- clean Si(100)-p(2×2) (buckled dimers) + 10.2 Cl/nm², one impact of a neutral 35 eV Ar atom, 0° incidence (along the normal), aimed 0.1 Å from the top Si atom, passing an Cl 1.0 Å above the top at 1.85 Å and an Si at the top at 0.10 Å, slab temperature 0 K, at the time the force on the projectile peaks: DFT-r2SCAN (remark: not checked against measurements; one trajectory, not a mean) potential energy U, with U = 0 for the slab at rest and the projectile infinitely far away 20.65 eV